Computed values

crystal	symmetry	system	method	remark	result
PbThTe₃	Pnma	H interstitial defect (Hᵢ)	the study of a defect (r2SCAN+rVV10, against HSE06's band edges)	-	defect's formation energy in mid-gap, under the growth that favours it 0.72 eV
4H-SiC, doped with 10^17.5 cm⁻³ Al and 10^17.2 cm⁻³ Sn, grown at 1850 °C with anion share 0.5 and 10^−1 bar of hydrogen	-	-	r2SCAN	hydrogen from H2 or its compound with the anion, whichever gives it the lower chemical potential	log10 of the holes per cm³ 17.09; log10 of the compensating charge per cm³ 13.01; supersaturation 0.450 eV